First-principles data

r²SCAN gives NaLiB2C2 [P-3m1] a magnetic moment of 0.0 μB per atom.

HSE06+D3 predicts that YBiTiO5 [Pnma] has a magnetic moment of 0.0 μB per atom.

r²SCAN gives SrSi2 [P42/mmc] a magnetic moment of 0.0 μB per atom.

r²SCAN gives NaAlO2 [Pbca] a magnetic moment of 0.0 μB per atom.